r2SCAN run on trigonal Ti2SnPtS8 in P3m1 finished: calculated smallest direct gap = 0.631 eV
PBEsol run on trigonal MoHgInF6 in P312, using the MoZnInF6 cell parameters (remark: without LO-TO splitting) finished: highest zone-center phonon frequency = 456 cm⁻¹
PBEsol run on L12 ZrAl3 in Pm-3m, pressurized to 3 GPa (remark: without LO-TO splitting) finished: highest zone-center phonon frequency = 344 cm⁻¹
HSE06 run on Sc2InAlN4 in P4mm (remark: without LO-TO splitting) finished: highest zone-center phonon frequency = 778 cm⁻¹
M05-2X run on trigonal MgCdSSe in P3m1, (0001) in-plane biaxial strain of +1% finished: calculated band gap = 4.50 eV
GFN1-xTB (tight binding) run on Ga3AlPAs3 in P3m1 finished: lowest optical phonon at the zone centre (negative if imaginary) = 42.51 cm⁻¹
r2SCAN+rVV10 run on Cu6BSn2 in Fm-3m (remark: doubtful) finished: density of states within about 0.2 eV of the Fermi level = 0.330 states/eV per atom
PET-OMat-S (machine-learned potential) run on Ga2S2Se in Cc, -2% biaxial strain in the (001) plane finished: lowest optical phonon at the zone centre (negative if imaginary) = 59.91 cm⁻¹